Simulation summary

With RPBE ΔSCF on r²SCAN+rVV10 geometries, we obtain for a surface Ir atom (bonded to 9 Ir, and to N of the adsorbate; 0.1 Å above the adsorbate-free surface's top heavy atom; one of 2 alike) beside intact adsorbed Al(NMe2)3 on clean Ir(111) (coverage 0.98 per nm²) (remark: its lab check passed, but had no case like this) an Ir 4f7/2 BE (vs. EF, one-point calibration to experiment) of 60.67 eV and an Ir 4f7/2 BE shift from the substrate signal of -0.14 eV.